DFT results

Task: estimate the DFT-HSE06 result for B on Ga's site next to In on Ga's site in wurtzite GaN [P63mc] (charge +1, spin 1/2, about C1 symmetry, nucleus: Ga with 4 N at 1.91 to 1.93 Å, 1.93 Å from the atom with the most spin) (remark: the isotropic part lacks core polarization).
Answer: ⁶⁹Ga A-tensor eigenvalue of least magnitude -95.9 MHz, ⁶⁹Ga A-tensor eigenvalue of intermediate magnitude -96.8 MHz and principal value of A(⁶⁹Ga) with the greatest magnitude -98.5 MHz